Simulation summary

Crystal & Symmetry & Case & Method & Remark & Result \\
\hline
beta-LiPb & Pm-3m & - & PBEsol + Boltzmann transport & the same calculation in r2SCAN missed its lab check; the phonons aren't converged; the lattice has imaginary phonons at 295 K in one or more functionals & phonon-limited resistivity at 295 K 12.7 μΩ cm; phonon-limited resistivity at 373 K 16.1 μΩ cm; phonon-limited resistivity at 673 K 28.9 μΩ cm \\
fluorite-type LaH2 & Fm-3m & - & RPBE + Boltzmann transport with electron-phonon scattering & the same calculation in r2SCAN missed its lab check & phonon-limited resistivity at 295 K 19.5 μΩ cm; electron mean free path at 295 K, as ρλ over the phonon-limited resistivity 9.00 nm \\
ScCu2 & I4/mmm & - & r2SCAN + Boltzmann transport & this method missed its lab check & phonon-limited resistivity at 295 K (along a) 11.9 μΩ cm; phonon-limited resistivity at 295 K (along c) 14.4 μΩ cm; phonon-limited resistivity at 295 K (averaged over directions) 12.6 μΩ cm \\
Ba-Cu-Ga compound BaCu2Ga & R-3m & - & r2SCAN + Boltzmann transport with electron-phonon scattering & this method missed its lab check & phonon-limited resistivity at 295 K (along a) 15.2 μΩ cm; phonon-limited resistivity at 295 K (along c) 139 μΩ cm; phonon-limited resistivity at 295 K (from the conductivity's mean over directions) 21.7 μΩ cm; electron mean free path at 295 K, as ρλ over the phonon-limited resistivity 5.85 nm \\
MgCu2-type HfMo2 & - & - & RPBE + Boltzmann transport & the same calculation in r2SCAN missed its lab check & phonon-limited resistivity at 295 K 12.7 μΩ cm; phonon-limited resistivity at 373 K 16.4 μΩ cm; phonon-limited resistivity at 673 K 30.7 μΩ cm \\
L10 PdZn & P4/mmm & - & PBEsol + Boltzmann transport & the same calculation in r2SCAN missed its lab check & phonon-limited resistivity at 295 K (along a) 4.66 μΩ cm; phonon-limited resistivity at 295 K (along c) 2.46 μΩ cm; phonon-limited resistivity at 295 K (averaged over directions) 3.59 μΩ cm \\
Pd-Pb compound Pd3Pb & Pm-3m & - & r2SCAN + Boltzmann transport with electron-phonon scattering & this method missed its lab check & phonon-limited resistivity at 295 K 28.1 μΩ cm; electron mean free path at 295 K, as ρλ over the phonon-limited resistivity 21.9 nm \\
L12 Rh3Ta & Pm-3m & - & r2SCAN + Boltzmann transport with electron-phonon scattering & this method missed its lab check & phonon-limited resistivity at 295 K 8.28 μΩ cm; electron mean free path at 295 K, as ρλ over the phonon-limited resistivity 12.1 nm \\
Y-Pd compound YPd & Cmcm & - & RPBE + Boltzmann transport & the same calculation in r2SCAN missed its lab check & phonon-limited resistivity at 295 K (along a) 15.1 μΩ cm; phonon-limited resistivity at 295 K (along b) 24.6 μΩ cm; phonon-limited resistivity at 295 K (along c) 10.2 μΩ cm; phonon-limited resistivity at 295 K (averaged over directions) 14.7 μΩ cm \\
B2 CuY & - & - & RPBE + Boltzmann transport with electron-phonon scattering & the same calculation in r2SCAN missed its lab check & phonon-limited resistivity at 295 K 17.0 μΩ cm; electron mean free path at 295 K, as ρλ over the phonon-limited resistivity 7.03 nm \\
ZrTe & P-6m2 & - & RPBE + Boltzmann transport with electron-phonon scattering & the same calculation in r2SCAN missed its lab check; may not be converged & phonon-limited resistivity at 295 K (along a) 55.7 μΩ cm; phonon-limited resistivity at 295 K (along c) 32.2 μΩ cm; phonon-limited resistivity at 295 K (from the conductivity's mean over directions) 44.8 μΩ cm; electron mean free path at 295 K, as ρλ over the phonon-limited resistivity 40.3 nm \\
scandium nickel silicide ScNi2Si2 & I4/mmm & - & r2SCAN + Boltzmann transport & this method missed its lab check & phonon-limited resistivity at 295 K (along a) 20.8 μΩ cm; phonon-limited resistivity at 295 K (along c) 10.8 μΩ cm; phonon-limited resistivity at 295 K (averaged over directions) 15.9 μΩ cm \\
Heusler Ni2HfAl & Fm-3m & - & r2SCAN + Boltzmann transport & this method missed its lab check; the mean free path is too short for Boltzmann transport to be reliable & phonon-limited resistivity at 295 K 38.5 μΩ cm; phonon-limited resistivity at 373 K 48.8 μΩ cm; phonon-limited resistivity at 673 K 85.8 μΩ cm \\
ditantalum nitride & P-3m1 & - & RPBE + Boltzmann transport with electron-phonon scattering & the same calculation in r2SCAN missed its lab check & phonon-limited resistivity at 295 K (along a) 21.0 μΩ cm; phonon-limited resistivity at 295 K (along c) 12.6 μΩ cm; phonon-limited resistivity at 295 K (from the conductivity's mean over directions) 17.2 μΩ cm; electron mean free path at 295 K, as ρλ over the phonon-limited resistivity 5.90 nm \\
EuGe2-type calcium disilicide & - & - & r2SCAN + Boltzmann transport with electron-phonon scattering & this method missed its lab check & phonon-limited resistivity at 295 K (along a) 20.1 μΩ cm; phonon-limited resistivity at 295 K (along c) 32.6 μΩ cm; phonon-limited resistivity at 295 K (from the conductivity's mean over directions) 23.1 μΩ cm; electron mean free path at 295 K, as ρλ over the phonon-limited resistivity 17.1 nm \\
δ-Ga3Ni5 & - & cell edges c, a, b in order of increasing length & r2SCAN + Boltzmann transport with electron-phonon scattering & this method missed its lab check & phonon-limited resistivity at 295 K (along a) 11.4 μΩ cm; phonon-limited resistivity at 295 K (along b) 16.5 μΩ cm; phonon-limited resistivity at 295 K (along c) 12.9 μΩ cm; phonon-limited resistivity at 295 K (from the conductivity's mean over directions) 13.3 μΩ cm; electron mean free path at 295 K, as ρλ over the phonon-limited resistivity 9.77 nm \\
L21 InNi2Sc & - & - & PBEsol + Boltzmann transport with electron-phonon scattering & the same calculation in r2SCAN missed its lab check & phonon-limited resistivity at 295 K 13.9 μΩ cm; electron mean free path at 295 K, as ρλ over the phonon-limited resistivity 6.53 nm \\
scandium aluminum germanide ScAlGe & Cmcm & b > c > a & r2SCAN + Boltzmann transport with electron-phonon scattering & this method missed its lab check & phonon-limited resistivity at 295 K (along a) 16.0 μΩ cm; phonon-limited resistivity at 295 K (along b) 30.1 μΩ cm; phonon-limited resistivity at 295 K (along c) 19.8 μΩ cm; phonon-limited resistivity at 295 K (from the conductivity's mean over directions) 20.5 μΩ cm; electron mean free path at 295 K, as ρλ over the phonon-limited resistivity 9.63 nm \\
titanium indium carbide Ti2InC & P63/mmc & - & r2SCAN with spin–orbit coupling + Boltzmann transport & the same calculation in r2SCAN missed its lab check & phonon-limited resistivity at 295 K (along a) 8.61 μΩ cm; phonon-limited resistivity at 295 K (along c) 43.0 μΩ cm; phonon-limited resistivity at 295 K (averaged over directions) 11.7 μΩ cm \\
AlB2-type yttrium diboride & - & - & RPBE + Boltzmann transport with electron-phonon scattering & the same calculation in r2SCAN missed its lab check & phonon-limited resistivity at 295 K (along a) 13.1 μΩ cm; phonon-limited resistivity at 295 K (along c) 14.9 μΩ cm; phonon-limited resistivity at 295 K (from the conductivity's mean over directions) 13.6 μΩ cm; electron mean free path at 295 K, as ρλ over the phonon-limited resistivity 8.77 nm \\
B2 ScIr & Pm-3m & - & r2SCAN + Boltzmann transport with electron-phonon scattering & this method missed its lab check; may not be converged & phonon-limited resistivity at 295 K 3.17 μΩ cm; electron mean free path at 295 K, as ρλ over the phonon-limited resistivity 93.6 nm \\
B33 NiZr & Cmcm & b > c > a & r2SCAN + Boltzmann transport with electron-phonon scattering & this method missed its lab check; the lattice has imaginary phonons at 295 K in one or more functionals & phonon-limited resistivity at 295 K (along a) 19.2 μΩ cm; phonon-limited resistivity at 295 K (along b) 26.9 μΩ cm; phonon-limited resistivity at 295 K (along c) 27.8 μΩ cm; phonon-limited resistivity at 295 K (from the conductivity's mean over directions) 23.9 μΩ cm; electron mean free path at 295 K, as ρλ over the phonon-limited resistivity 6.70 nm \\
lutetium osmium silicide LuOs2Si2 & I4/mmm & - & r2SCAN + Boltzmann transport & this method missed its lab check & phonon-limited resistivity at 295 K (along a) 21.5 μΩ cm; phonon-limited resistivity at 295 K (along c) 17.4 μΩ cm; phonon-limited resistivity at 295 K (averaged over directions) 19.9 μΩ cm \\
Heusler LuNi2Sn & Fm-3m & - & PBEsol + Boltzmann transport with electron-phonon scattering & the same calculation in r2SCAN missed its lab check & phonon-limited resistivity at 295 K 40.5 μΩ cm; electron mean free path at 295 K, as ρλ over the phonon-limited resistivity 2.97 nm \\